Computed values

compound, symmetry, theory, E(VB) − E(VB−1) in the spin channel of the valence-band maximum [eV]
Cr1 S6 Tl2 Zr2, C2/m, r²SCAN, 1.22